With hybrid DFT (HSE06), we obtain for Al1 La1 O6 Pb1 Ti1 (No. 131) a theoretical minimum direct band gap of 3.593 eV.
Calculations on Li2 Nb1 O6 Ta1 (No. 148) ((0001)-plane biaxial strain: +2%) with HSE06@PBE yield a theoretical minimum direct band gap of 4.818 eV.
With HSE06@PBE, we obtain for Ge2 Hf1 O8 Si1 (No. 5) a theoretical minimum direct band gap of 6.219 eV.
Calculations on Rb4SnS4 (P-43m) with PBEsol0 yield a theoretical minimum direct band gap of 3.657 eV.
Calculations on Br1 F1 Rb2 (No. 127) with WC yield a theoretical minimum direct band gap of 3.902 eV.
Calculations on Bi1 Ge1 Sb3 Te7 (No. 156) with DFT-LDA (remark: doubtful: the gap is so narrow that the bands may be crossed or inverted) yield a theoretical minimum direct band gap of 0.103 eV.
Calculations on In1 O6 Tl1 Zr2 (No. 38) with HSE06@PBE yield a theoretical minimum direct band gap of 2.876 eV.
With HSE06@PBE, we obtain for Te2MoO9 (P-3m1) (at 10 GPa) a theoretical minimum direct band gap of 2.745 eV.
Calculations on K1 Nb1 S3 (No. 160) with rSCAN yield a theoretical minimum direct band gap of 1.534 eV.
With hybrid DFT (HSE06), we obtain for Hg1 Mg1 Te4 Zn2 (No. 115) ([100] axis strained by -2.25%, remaining dimensions unchanged) a theoretical minimum direct band gap of 1.453 eV.
Calculations on KNbSe3 (R3m) with GW (G₀W₀@LDA) yield a theoretical minimum direct band gap of 1.259 eV.
Calculations on O8 Ti1 Zr3 (No. 25) with HSE03 yield a theoretical minimum direct band gap of 4.151 eV.